DFT results

| Compound | Space group | Functional | Average partial charge on yttrium by Bader partitioning [e] | Average partial charge on cobalt by Bader partitioning [e] | Average partial charge on tin by Bader partitioning [e] |
|---|---|---|---|---|---|
| orthorhombic YCoSn | Pnma, orthorhombic | DFT (r2SCAN) | 1.59 | -0.60 | -0.99 |